Simulation summary

When Zr15Fe16Co16 (space group Imm2) (no spin) is calculated with DFT-r2SCAN, the density is 8.35 g/cm3, the E_coh is 4.93 eV/atom and the density of states at the Fermi level is 1.121 per eV per atom.
We ran DFT-r2SCAN on Ti3Al5 (space group Pmmm) and found that its density is 3.65 g/cm3, its signed distance to the hull of all other phases (positive above) is 14 meV per atom, its E_coh is 4.45 eV/atom and its density of states at the Fermi level is 0.52 per eV per atom.
We ran DFT-r2SCAN on VFe15P64 (space group No. 5) and found that its density is 4.18 g/cm3, its signed distance to the hull of all other phases (positive above) is 41 meV per atom and its E_coh is 3.96 eV/atom.
We ran DFT-r2SCAN on CeRhZn2 (space group No. 63) and found that its density is 8.39 g/cm3, its signed distance to the hull of all other phases (positive above) is 7 meV per atom, its E_coh is 3.71 eV/atom and its density of states at the Fermi level is 0.69 per eV per atom.